Simulation summary

DFT-r2SCAN gives the (10-10) surface of WFeP8 (space group P-31c) (terminated by WP2 over 2 P) a workfunction of 4.8 eV.
r2SCAN with HSE06 band edges predicts that a Mg dopant on a Cu site in Cu3POSe3 (space group Cm) (site 4b at 0.17 0.28 0.59, in the growth that favours it most) has a ΔH_f (E_F = E_VBM + E_g/2) of 3.89 eV.